Task: estimate the PBEsol on r2SCAN geometries result for an Au substitutional on N in hexagonal tantalum nitride in P-62m, #189 (chemical potentials bounded by the elemental phases or spontaneous vacancy formation, competing compounds not considered) (remark: not checked against measurements; may not be converged with the cell's size).
Answer: solution energy (Ta-rich, Au from bulk Au) 6.74 eV and solution energy (N-rich, Au from bulk Au) 9.43 eV

Q: What does PBEsol on r2SCAN geometries give for Ta on W's site in WC in P-6m2 (rich limits set by the pure elements or spontaneous vacancies, ignoring other compounds) (remark: not checked against measurements)?
A: The solution energy (W-rich, Ta from bulk Ta) is -0.11 eV and the solution energy (C-rich, Ta from bulk Ta) is -0.60 eV.

Q: What does optB86b-vdW on r2SCAN geometries give for interstitial Mg (Mg_i) in molybdenum disilicide (MoSi2) in No. 139 (remark: not checked against measurements; may not be converged with the cell's size; it pushes an atom of Si off its site)?
A: The solution energy (against bulk Mg) is 5.59 eV.

Q: What does optB86b-vdW on r2SCAN geometries give for interstitial Ge in Mo2N in I41/amd (remark: not checked against measurements; the host's order may not be its lowest; the perfect host can distort, which makes this less sure; a lower, disordered structure isn't counted)?
A: The solution energy (against bulk Ge) is 3.79 eV.

Q: What does DFT (r2SCAN) give for Mn on N's site in NbN in P-6m2 (remark: not checked against measurements)?
A: The solution energy (against bulk Mn and N2) is 7.72 eV.

Q: What does DFT (r2SCAN) give for P at a vacancy trap on the O sublattice of ruthenium dioxide (RuO2) in No. 136 (P next to 3 O, host Ru displaced off the lattice sites, including the vacancy's formation, P taken from PH3 with release of H2, removed O referred to the pure element) (remark: not checked against measurements; run without spin, though r2SCAN would give the crystal moments)?
A: The solution energy (without zero-point energy) is 1.82 eV and the solution energy (with zero-point energy) is 1.68 eV.

Q: What does optB86b-vdW on r2SCAN geometries give for a Ca substitutional on Nb (CaNb) in niobium trialuminide (NbAl3) in No. 139 (remark: not checked against measurements)?
A: The solution energy (against bulk Ca and bulk Nb) is 2.20 eV.

Q: What does RPBE on r2SCAN geometries give for an Y substitutional on Ta (YTa) in Ta5N6 in No. 193 (the lowest of the inequivalent sites) (remark: not checked against measurements)?
A: The solution energy (against bulk Y and bulk Ta) is -1.26 eV.

Q: What does PBEsol on r2SCAN geometries give for an extra Al atom in amorphous La2Hf2O7 (charge +3, Fermi level at mid-gap, mean over cells' lowest sites) (remark: not checked against measurements; a learned potential made the glass)?
A: The solution energy (against bulk Al) is -3.14 eV and the solution energy (against a free Al atom) is -6.95 eV.

Q: What does PBEsol on r2SCAN geometries give for a Cd substitutional on C (CdC) in hafnium carbide (HfC) in No. 225 (rich limits set by the pure elements or spontaneous vacancies, ignoring other compounds) (remark: not checked against measurements)?
A: The solution energy (Hf-rich, Cd from bulk Cd) is 4.54 eV and the solution energy (C-rich, Cd from bulk Cd) is 5.75 eV.

Q: What does DFT (r2SCAN) give for a Hf substitutional on Pt (HfPt) in platinum dialuminide (PtAl2) in No. 225 (rich limits set by the pure elements or spontaneous vacancies, ignoring other compounds) (remark: not checked against measurements)?
A: The solution energy (Pt-rich, Hf from bulk Hf) is 4.89 eV and the solution energy (Al-rich, Hf from bulk Hf) is 1.99 eV.

Task: estimate the DFT (r2SCAN) result for an Sn atom inserted into amorphous La2O3 (charge +2, Fermi level at mid-gap, mean over cells' lowest sites) (remark: not checked against measurements; a learned potential made the glass; the glass settled further in some cells).
Answer: solution energy (against bulk Sn) -0.68 eV and solution energy (against a free Sn atom) -3.81 eV

Task: estimate the DFT (r2SCAN) result for an extra Ir atom in amorphous La2O3 (charge +2, Fermi level at mid-gap, mean over cells' lowest sites) (remark: not checked against measurements; a learned potential made the glass; the glass settled further in some cells).
Answer: solution energy (against bulk Ir) 1.59 eV and solution energy (against a free Ir atom) -5.52 eV

Q: What does DFT (r2SCAN) give for N at a vacancy trap on the Nb sublattice of niobium carbide (NbC) in No. 225 (N next to 5 Nb, host C displaced off the lattice sites, including the vacancy's formation, N taken from NH3 with release of H2, removed Nb referred to the pure element) (remark: not checked against measurements; the defect's cell may have distorted, which slightly raises its energy)?
A: The solution energy (without zero-point energy) is 5.52 eV and the solution energy (with zero-point energy) is 5.08 eV.

Task: estimate the PBEsol on r2SCAN geometries result for a Sb substitutional on Hf (SbHf) in hafnium nitride (HfN) in No. 225 (remark: not checked against measurements).
Answer: solution energy (against bulk Sb and bulk Hf) 7.19 eV

Task: estimate the PBEsol on rescaled r2SCAN geometries result for He trapped at a vacancy of Al in Mo3Al in Pm-3n (He next to 12 Mo, including the vacancy's formation, He taken from He gas, removed Al referred to the pure element) (remark: not checked against measurements).
Answer: solution energy (without zero-point energy) 6.03 eV and solution energy (with zero-point energy from r2SCAN) 6.09 eV

Q: What does optB86b-vdW on r2SCAN geometries give for a Sn substitutional on Sc (SnSc) in AlSc in No. 221 (remark: not checked against measurements; may not be converged with the cell's size)?
A: The solution energy (against bulk Sn and bulk Sc) is 1.47 eV.

Task: estimate the DFT (r2SCAN) result for interstitial Fe in MoP in P-6m2 (remark: not checked against measurements).
Answer: solution energy (against bulk Fe) 3.58 eV

Task: estimate the PBEsol on r2SCAN geometries result for a Pd substitutional on N (PdN) in molybdenum mononitride (MoN) in No. 62 (remark: not checked against measurements; the perfect host can distort, which makes this less sure).
Answer: solution energy (against bulk Pd and N2) 5.90 eV

Task: estimate the RPBE on r2SCAN geometries result for a Fe substitutional on Ir (FeIr) in iridium monosilicide (IrSi) in No. 62 (rich limits set by the pure elements or spontaneous vacancies, ignoring other compounds) (remark: not checked against measurements).
Answer: solution energy (Ir-rich, Fe from bulk Fe) 0.70 eV and solution energy (Si-rich, Fe from bulk Fe) -0.63 eV

Task: estimate the RPBE on r2SCAN geometries result for a Pt substitutional on N (PtN) in Nb4N3 in No. 139 (the lowest of the inequivalent sites, rich limits set by the pure elements or spontaneous vacancies, ignoring other compounds) (remark: not checked against measurements).
Answer: solution energy (Nb-rich, Pt from bulk Pt) 3.93 eV and solution energy (N-rich, Pt from bulk Pt) 5.76 eV

Task: estimate the DD-PBE0 on r2SCAN geometries result for an Mo atom inserted into amorphous ZrSiO4 (charge +4, Fermi level at mid-gap, mean over cells' lowest sites) (remark: not checked against measurements; a learned potential made the glass).
Answer: solution energy (against a free Mo atom) -4.42 eV

Q: What does DFT (r2SCAN) give for He at a vacancy trap on the Ru sublattice of ruthenium monosilicide (RuSi) in No. 221 (He next to 8 Si and 6 Ru, including the vacancy's formation, He taken from He gas, removed Ru referred to the pure element) (remark: not checked against measurements)?
A: The solution energy (without zero-point energy) is 3.76 eV and the solution energy (with zero-point energy) is 3.88 eV.

Task: estimate the DD-PBE0 on r2SCAN geometries result for an Ti atom inserted into amorphous Si2N2O (charge 0, mean over cells' lowest sites) (remark: not checked against measurements; a learned potential made the glass; the guest binds to a flaw of the glass in some cells; the glass settled further in some cells).
Answer: solution energy (against a free Ti atom) -4.59 eV

Q: What does DFT (r2SCAN) give for interstitial Mn (Mn_i) in vanadium nitride (VN) in No. 187 (remark: not checked against measurements)?
A: The solution energy (against bulk Mn) is 8.16 eV.

Task: estimate the optB86b-vdW on r2SCAN geometries result for interstitial Cr (Cr_i) in niobium disilicide (NbSi2) in No. 180 (remark: not checked against measurements).
Answer: solution energy (against bulk Cr) 2.62 eV

Q: What does r2SCAN+rVV10 on r2SCAN geometries give for an Rh atom inserted into amorphous TeO2 (charge 0, mean over cells' lowest sites) (remark: not checked against measurements; a learned potential made the glass)?
A: The solution energy (against bulk Rh) is 1.17 eV and the solution energy (against a free Rh atom) is -4.62 eV.

Q: What does optB86b-vdW on r2SCAN geometries give for Cr on Si's site in NiSi in Pnma (remark: not checked against measurements)?
A: The solution energy (against bulk Cr and bulk Si) is 2.04 eV.

Task: estimate the optB86b-vdW on r2SCAN geometries result for interstitial Ag (Ag_i) in nickel disilicide (NiSi2) in No. 225 (remark: not checked against measurements; it pushes an atom of Si off its site).
Answer: solution energy (against bulk Ag) 4.00 eV

Q: What does DFT (r2SCAN) give for a Ga substitutional on Si (GaSi) in trimolybdenum silicide (Mo3Si) in No. 223 (rich limits set by the pure elements or spontaneous vacancies, ignoring other compounds) (remark: not checked against measurements)?
A: The solution energy (Mo-rich, Ga from bulk Ga) is -0.81 eV and the solution energy (Si-rich, Ga from bulk Ga) is 0.52 eV.

Task: estimate the PBEsol on r2SCAN geometries result for an extra Ir atom in amorphous SiO2 of low density (charge -1, Fermi level at mid-gap, mean over cells' lowest sites) (remark: not checked against measurements; the glass is a bond-switching model).
Answer: solution energy (against bulk Ir) 5.82 eV and solution energy (against a free Ir atom) -2.56 eV

Q: What does RPBE on r2SCAN geometries give for interstitial Ge (Ge_i) in zirconium carbide (ZrC) in No. 225 (remark: not checked against measurements; it pushes an atom of C off its site)?
A: The solution energy (against bulk Ge) is 5.47 eV.